| Formula | Space group | Case | Theory | Remark | Formation energy [eV/atom] | experimental value |
|---|---|---|---|---|---|---|
| SnGeCSiO8 | Imm2 | - | PBE | doubtful: it includes the strain energy of another functional's geometry | -1.48 | - |
| Ge6SnC | Cm | - | PBE+D3 | doubtful: it includes the strain energy of another functional's geometry | 0.32 | - |
| NbMoSe4 | Cm | sheet, 1 layer | MACE-MPA-0 (machine-learned potential) | doubtful: it includes the strain energy of another functional's geometry | -0.77 | - |
| wurtzite CdO | - | - | LDA | doubtful: it includes the strain energy of another functional's geometry | -1.20 | CdO (monteponite, Fm-3m): formation enthalpy -61.7 kcal/mol, or -1.34 eV/atom (298 K) |
| Ga2TeSe | P3m1, #156 | - | r2SCAN | doubtful: it includes the strain energy of another functional's geometry | -0.54 | - |
| Cd3ZnS4 (cadmium zinc sulfide) | Pmm2, #25 | - | PET-OMat-S+D3(BJ) (machine-learned potential) | - | -0.72 | - |
| BiSbSeTe2 | R3m, #160 | two-dimensional crystal, 1-layer slab | r2SCAN | doubtful: it includes the strain energy of another functional's geometry | -0.24 | - |
| Sn2NBr | - | two-dimensional crystal | SevenNet-0 (machine-learned potential) | doubtful: it relaxed to a cell whose proportions differ from the given one's by over 8% | -0.17 | - |
| Ga5Al3N3Sb3As2 | P3m1 | - | SevenNet-0 (machine-learned potential) | - | -0.11 | - |
| Ga2Al3As3Sb2 | Cm, #8 | - | PBE | - | -0.29 | - |
| Ge2HfSi3N8 | Pm, #6 | - | LAK | doubtful: it includes the strain energy of another functional's geometry | -0.87 | - |
| RuNiSi2 (ruthenium nickel silicide) | P4/mmm, #123 | - | SevenNet-l3i5 (machine-learned potential) | - | -0.48 | - |